transition-state theory on r2SCAN+rVV10 run on OH-terminated amorphous SiO2 (4.1 OH nm⁻²), bis(ethylcyclopentadienyl)ruthenium adsorbed on a full inhibitor layer of methanesulfonic acid (bound by MeSO3H + OH* → CH3SO3* + H2O; 3.4 per nm²), less one molecule per cell,, 1.45 nm² supercell (remark: not checked against measurements; one patch of a glass that a learned potential made; the slab has a lower form; with estimated vibrations) finished: activation energy for molecular desorption from the Arrhenius equation at 250 °C = 0.76 eV, lg(A/s⁻¹) for desorption of the undissociated molecule, T = 250 °C = 18.2, base-10 logarithm of the rate constant for desorption of the intact molecule in s⁻¹ at 150 °C = 9.2, base-10 logarithm of the rate constant for desorption of the intact molecule in s⁻¹ at 250 °C = 11.0, base-10 logarithm of the rate constant for desorption of the intact molecule in s⁻¹ at 350 °C = 12.1
transition-state theory on r2SCAN+rVV10 run on amorphous Si3N4 surface with 4.3 F atoms and 4.3 NH groups per nm², Mo(CO)6 adsorbed, 1.16 nm² supercell (remark: not checked against measurements; one patch of a glass that a learned potential made; the slab has a lower form) finished: activation energy for molecular desorption from the Arrhenius equation at 250 °C = 0.49 eV, lg(A/s⁻¹) for desorption of the undissociated molecule, T = 250 °C = 16.8, base-10 logarithm of the rate constant for desorption of the intact molecule in s⁻¹ at 150 °C = 11.0, base-10 logarithm of the rate constant for desorption of the intact molecule in s⁻¹ at 250 °C = 12.1, base-10 logarithm of the rate constant for desorption of the intact molecule in s⁻¹ at 350 °C = 12.8